rigid-ion Morse (force field) run on ordered Mg0.25Zn0.75O (Cm, monoclinic), +1% uniaxial strain along [001] finished: atomic volume = 11.8 Å³/atom
rVV10 run on ordered ZrS0.5Se0.75Te0.75 (P3m1, trigonal) finished: mean density of states in a window of roughly ±0.4 eV centred on EF = 0.520 states/eV per atom, Voigt–Reuss–Hill shear modulus = 10.08 GPa, Hill Young's modulus EH = 27.59 GPa, stiffness matrix element C11 = 80.25 GPa, stiffness matrix element C12 = 44.64 GPa, stiffness matrix element C13 = 17.11 GPa
PBE run on zinc blende tin monocarbide finished: Poisson's ratio (Hill) = 0.210, empirically predicted hardness HV = 12.18 GPa, polycrystalline longitudinal sound velocity = 5.844 km s⁻¹, shear sound speed (polycrystalline) = 3.540 km s⁻¹, Debye temperature derived from elastic moduli = 454.2 K
EAM (force field) run on CoAl3 (R-3m, rhombohedral) (remark: doubtful: it relaxed to a cell whose proportions differ from the given one's by over 8%) finished: stiffness matrix element C44 = 36.14 GPa, Poisson's ratio (Hill) = 0.303, polycrystalline longitudinal sound velocity = 5.997 km s⁻¹, shear sound speed (polycrystalline) = 3.190 km s⁻¹, Debye temperature derived from elastic moduli = 428.8 K
PBE run on CuZnO2 (P-4m2, tetragonal) finished: E_form = -0.93 eV per atom
LDA run on Ge2MoCrTe6, free-standing 2D crystal, +1% biaxial strain in its plane finished: largest single-site spin moment (m_max) = 2.935 Bohr magnetons
PBE+D3(BJ) run on ZrSnS3Se (P3m1, trigonal), -3.6% biaxial strain in the (0001) plane, other dimensions held finished: strain energy Es = 31.43 meV per atom, mean in-plane stress (negative in compression) = -6.216 GPa
r²SCAN+rVV10 run on Si7C6Ge (R3m) finished: mean density of states in a window of roughly ±0.4 eV centred on EF = 0.114 states/eV per atom
r2SCAN run on tetragonal tungstia (P4/nmm, tetragonal), -0.5% biaxial strain in the (100) plane (remark: doubtful) finished: directional harmonic mean hole mass ⟨1/mh*⟩⁻¹ = 1.627 m0
PBE run on TaMo5N6 (P-6m2, hexagonal) finished: E_form = -0.44 eV per atom
PBEsol run on RbPbI2Br (P4/mmm, tetragonal) finished: electron effective mass = 0.15 m0
PBEsol run on ordered Ba0.5Ca0.5HfO3 (Pmm2, orthorhombic), at 6 GPa finished: largest Ba–ligand distance in the first coordination shell = 2.987 Å, volumetric change = -3.360 %